{"compound": "RhAg2Br6", "space_group": "P-31m", "system": "atomically thin sheet, 1-layer-thick film", "method": "rVV10", "work function [eV]": 6.37}
{"compound": "TaW4Mo4", "space_group": "I4/mmm", "system": "(100) surface, 9.5 Å film", "method": "HSE12s", "work function [eV]": 4.14}